| Formula | Space group | Theory | Calculated smallest direct gap [eV] |
|---|---|---|---|
| barium iridium vanadium oxide (Ba$_5$Ir$_4$VO$_{18}$) | P1 | hybrid DFT (HSE06) | 1.51 |